HSE06 on r2SCAN+rVV10 geometries run on B1-phase GaN with Ca occupying 8.33% and Zr occupying 8.33% of cation sites, relaxed lattice parameters and positions (zero stress), one Ga40Ca4Zr4N48 SQS, no configurational averaging (remark: this method missed its lab check) finished: calculated band gap (counting any defect levels) = 2.92 eV
transition-state theory on r2SCAN+rVV10 run on bare molybdenum(110), reaction Ru(EtCp)2 → C14H17Ru* + H* (by C-H scission; Ru(EtCp)2 = bis(ethylcyclopentadienyl)ruthenium) at a full inhibitor layer of ethanol (bound by EtOH → C2H5O* + ½ H2; 5.9 per nm²), 1.54 nm² surface unit cell, gas-phase pressure of 10 Pa (remark: not checked against measurements; an unconfirmed saddle; assumes that the H is carried off; with estimated vibrations) finished: log10(r_net / s⁻¹) per site at 150 °C, competing reactions neglected = -6.4, log10(r_net / s⁻¹) per site at 250 °C, competing reactions neglected = -5.5, log10(r_net / s⁻¹) per site at 350 °C, competing reactions neglected = -4.8
BEEF-vdW on rescaled rev-vdW-DF2 geometries run on Al-terminated Al3Ta(110) slab with O substituted at one Al site 5.3 Å below the surface, off-site relaxation of O (remark: the same calculation in rev-vdW-DF2 missed its lab check on pure metals) finished: substitution energy of O for Al (O referenced to gas-phase H2O minus H2, Al to solid Al) = 2.55 eV
r2SCAN molecular dynamics run on one-layer-thick 2D MoS2, one impact of a neutral 35 eV Ar atom, incidence: normal, aim offset: 0.1 Å from center of widest top-layer gap, impact parameters: 1.73 Å (S, top) and 1.87 Å (S, top), slab: 0 K, depth origin: highest host atom (negative = above) (remark: one trajectory, not a mean) finished: lattice kinetic energy of the slab at time 37.4 fs = 5.56 eV, lattice kinetic energy of the slab at time 70.7 fs = 10.70 eV, lattice kinetic energy of the slab at time 159.7 fs = 6.11 eV, lattice kinetic energy of the slab at time 198 fs = 11.14 eV, lattice kinetic energy of the slab at time 217.9 fs = 10.76 eV, lattice kinetic energy of the slab at time 259.9 fs = 10.57 eV
DFT-PBEsol run on OH-terminated α-cristobalite SiO2(101) with 4.9 single Si-OH groups per nm², band of the O-C stretch of CH3 bonded to O (mixed with the Hf-O stretch of O bonded to C and Hf; the highest in wavenumber of 3 such; one mode per cell) at the reacting site after the step O-H* + Hf(OMe)4 → O-Hf(OMe)3* + MeOH, cell covering 1.6 square nanometres (remark: not checked against measurements; the product may have lower forms) finished: surface-normal component of the infrared intensity per cell = 180 km/mol
r2SCAN+rVV10 run on periodic (100) heterostructure of rutile-structured TiO2 and ZrO2, layer thicknesses of 3 and 1 cation planes, stress-free P2 structure (remark: not checked against measurements) finished: O-projected weight of the valence band edge = 0.98, CBM Ti fraction = 0.92, CBM O fraction = 0.05
DFT (r2SCAN) run on beta-trisilicon tetranitride, Au_Si, minimum-energy configuration at every charge state (remark: the supercell may bias an open shell's anisotropy; not checked against measurements) finished: lowest principal value of the defect elastic dipole, q = -2, Fermi energy at the valence-band maximum (expansion positive) = 13.9 eV, P2 (principal elastic dipole components ordered P1 ≤ P2 ≤ P3, positive = expansive), q = -2, EF = E_VBM = 26.4 eV, highest principal component of the elastic dipole tensor, P_max (charge state -2, Fermi level at the valence band maximum, positive for expansion of the host) = 30.6 eV
PBEsol + Boltzmann transport with a constant mean free path run on CaAgBi (space group P63/mmc), r²SCAN geometry (remark: the same calculation in r2SCAN missed its lab check; without dispersion, so weakly bound layers or chains may lie too far apart; its Fermi surface is small, so slight doping could change this greatly; the mean Hall coefficient's sign depends on the scattering that is assumed; so anisotropic that a polycrystal's value can lie far from the mean) finished: ordinary Hall coefficient for B ∥ a and ωcτ ≪ 1 at 295 K (RH < 0 for electrons) = -112 ×10⁻¹⁰ m³/C, ordinary weak-field Hall coefficient at 295 K with the field along the c axis (negative for electron-like carriers) = -75.7 ×10⁻¹⁰ m³/C, direction-averaged ordinary low-field Hall coefficient RH at 295 K (negative for electrons) = -99.9 ×10⁻¹⁰ m³/C
DFT (r2SCAN) run on amorphous GaZnO_x (Ga/Zn = 1/5), O atom (bonded to 4 Zn; 2.85 Å from the defect) at interstitial H (charge +1; as a hydroxyl; nearest metals Ga at 2.3 Å, Zn at 2.6 Å, Ga at 2.7 Å, Zn at 2.9 Å and Zn at 3.1 Å) (remark: such values missed their lab check; a learned potential made the glass; the sign means little, as η is near 1) finished: C_Q(¹⁷O) = 1.82 MHz, asymmetry parameter η of the electric field gradient tensor = 0.96
PBEsol (partly with r2SCAN force constants) + T-matrix and Boltzmann transport run on wurtzite ZnO (space group P63mc), Sb on Zn's site, charge +3, no free-carrier scattering, 1e20 defects/cm³ (remark: the same calculation in r2SCAN missed its lab check on dopants that give free carriers; the change in the bonds probably reaches beyond the atoms calculated; the longest shear waves are probably too slow) finished: mean inverse phonon lifetime at 0.5 THz from the defect mass difference alone = 0.0098 ns⁻¹, mean inverse phonon lifetime at 1 THz from the defect mass difference alone = 0.17 ns⁻¹
transition-state theory on r2SCAN+rVV10 run on bare Ru(0001), reaction HfCp(NMe2)3 → Hf(C5H5)(NMe2)2* + NMe2* (HfCp(NMe2)3 = (cyclopentadienyl)tris(dimethylamido)hafnium) at a full inhibitor layer of C6H6 (bound by C6H6 → C6H6*; 2.5 per nm²), 1.57 nm² cell, gas at 10 Pa (remark: not checked against measurements; includes a rearrangement of the surface; the inhibitors move aside, over an unknown barrier; with estimated vibrations) finished: log10 of the prefactor of the reaction from the adsorbed state in s⁻¹ at 250 °C = 8.4, log10(k/s⁻¹) from the adsorbed state at 250 °C = -16.3
transition-state theory on rev-vdW-DF2 with r2SCAN+rVV10's prefactor run on a single Pt adatom on monolayer WSe2 (remark: the same calculation in r2SCAN+rVV10 missed its lab check on barriers) finished: rate constant k_hop(25 °C) per path, easiest direction = 23000 s⁻¹, rate constant k_hop(100 °C) per path, easiest direction = 1.1e+06 s⁻¹, rate constant k_hop(250 °C) per path, easiest direction = 9.7e+07 s⁻¹, rate constant k_hop(400 °C) per path, easiest direction = 1.1e+09 s⁻¹
r2SCAN+rVV10 run on clean CoSi2(111) with the surface stacking sequence Si/Co/Si, F atom (bonded to Si of the surface; one of 2 alike) of reacted MoF6 (split into F4Mo (on Co and Si) and 2 × F (on Si)), adsorbate coverage of 0.91 per nm² (remark: other products may be lower) finished: F–Si bond length to the surface = 1.60 Å, z − z(top heavy atom of the adsorbate-free surface) = 1.5 Å
DFT (r2SCAN) run on amorphous In-Zn oxide (In:Zn = 1:3), 13 O atoms (those within 4 Å of the defect) at an O vacancy holding one H (charge +1; as H on metal; the missing O was bonded to 1 In and 3 Zn; nearest metals Zn at 2.0 Å, Zn at 2.0 Å, In at 2.4 Å, Zn at 2.4 Å and Zn at 3.2 Å) (remark: not checked against measurements; a learned potential made the glass; without the cell's charged background, about 0.2 eV higher per unit of positive charge) finished: average initial-state O 1s core-level binding energy shift relative to the same atoms in the defect-free structure = 0.10 eV
r2SCAN-D4//ωB97X-D3(BJ) run on gas-phase dissociation PMe2(NHMe) → PMe(NHMe) + CH3 (remark: not checked against measurements) finished: bond cleavage energy at 0 K = 2.64 eV
ωB97M-V//ωB97X-D3(BJ) run on gaseous SiMe2Br, name: bromodimethylsilicon (remark: not checked against measurements) finished: vertical ionization potential = 7.66 eV, adiabatic ionisation energy = 6.56 eV, vertical first electron affinity = 0.92 eV, AEA = 1.73 eV, vertical electron detachment energy of the anion = 2.37 eV